Within r2SCAN meta-GGA, SnO2 (P42/mnm) with Pb on 2.08% of the Sn sites (5.7×10²⁰ cm⁻³) (periodic array of neutral dopants, at the undoped r2SCAN lattice, site symmetry mmm) (remark: not checked against measurements) is found to have a mean nearest-neighbor distance of Pb of 2.140 Å, a shortest nearest-neighbor distance of Pb of 2.123 Å, a longest nearest-neighbor distance of Pb of 2.149 Å, a displacement of Pb from the lattice site of 0.00 Å and a mean nearest-neighbor distance of the replaced atom in the undoped host of 2.064 Å.